DFT results

- GaAg₈ [#139]: PET-OMat-S (machine-learned potential) volume 17.7 Å³ per atom
- Nb8Au [I4/mmm], +1% biaxial strain in the (001) plane: r2SCAN meta-GGA volume 18.1 Å³ per atom
- V₂S₅ [#59]: rev-vdW-DF2 onset of strong absorption (10 per μm) 0.781 eV, reflectance at 589 nm 38.35 %, refractive index at 589 nm 3.581, extinction coefficient at 589 nm 1.499, refractive index at 193 nm 0.973, extinction coefficient at 193 nm 1.120
- CoIr2Pd2 [I4/mmm]: PBEsol+DMFT largest lasting moment of a d shell in the paramagnet 0.627 μB, largest instantaneous moment of a d shell 1.622 μB, mass enhancement of the quasiparticles 1.379